Computed values

PBEsol gives Y5ScWO12 (yttrium scandium tungsten oxide) (P1, triclinic) a shear sound speed (polycrystalline) of 3.504 km s⁻¹ and a θD^el of 496.0 K.
PBEsol gives the Co-Pd compound CoPd8 (I4/mmm, tetragonal) a shear sound speed (polycrystalline) of 2.445 km s⁻¹ and a θD^el of 337.7 K.
PBEsol predicts that ordered LaSb0.5As0.5 (P4/mmm, tetragonal) has a shear sound speed (polycrystalline) of 2.367 km s⁻¹ and a θD^el of 249.1 K.
PBEsol predicts that Ag3TaSe2Te2 (Cmm2, orthorhombic) has a shear sound speed (polycrystalline) of 1.363 km s⁻¹ and a θD^el of 146.0 K.
PBEsol gives CdHgZnS3 (cadmium mercury zinc sulfide) (Pmm2, orthorhombic) a shear sound speed (polycrystalline) of 1.925 km s⁻¹ and a θD^el of 227.1 K.
PET-OMAD-S (machine-learned potential) predicts that Rb4Au4Se3S (Imm2, orthorhombic) has a shear sound speed (polycrystalline) of 0.994 km s⁻¹ and a θD^el of 105.0 K.
r2SCAN gives Mg2B2C (C2/m) a shear sound speed (polycrystalline) of 3.441 km s⁻¹ and a θD^el of 487.8 K.
SevenNet-0 (machine-learned potential) gives the Pd-Cu-Ag compound Pd3Cu2Ag (P-3m1, trigonal) a shear sound speed (polycrystalline) of 1.414 km s⁻¹ and a θD^el of 194.7 K.
r2SCAN predicts that Si2SO3 (C2, monoclinic) has a shear sound speed (polycrystalline) of 3.738 km s⁻¹ and a θD^el of 478.1 K.
PET-OMat-S (machine-learned potential) gives the Pd-In-Sn compound Pd9InSn2 (P-3m1, trigonal) a shear sound speed (polycrystalline) of 2.125 km s⁻¹ and a θD^el of 279.4 K.
r2SCAN gives ScZn2 (P6/mmm) a shear sound speed (polycrystalline) of 3.268 km s⁻¹ and a θD^el of 417.7 K.
PBEsol gives the Mn-Ru-Al-In compound Mn2Ru4Al3In3 (I4/mmm, tetragonal) a shear sound speed (polycrystalline) of 2.698 km s⁻¹ and a θD^el of 366.0 K.
MACE-MPA-0+D3(BJ) (machine-learned potential) predicts that LaY3Ag4Te8 (lanthanum yttrium silver telluride) (P1, triclinic) has a shear sound speed (polycrystalline) of 1.811 km s⁻¹ and a θD^el of 195.4 K.
PBEsol gives Sr4SbAs3H4 (Cm, monoclinic) a shear sound speed (polycrystalline) of 2.162 km s⁻¹ and a θD^el of 253.9 K.
MACE-MPA-0 (machine-learned potential) predicts that Nb3CuAu2Zn6 (Cmmm) has a shear sound speed (polycrystalline) of 2.184 km s⁻¹ and a θD^el of 292.4 K.
PET-OMat-S (machine-learned potential) predicts that Mg2Cd2SeS3 (Pmm2, orthorhombic) has a shear sound speed (polycrystalline) of 2.832 km s⁻¹ and a θD^el of 344.7 K.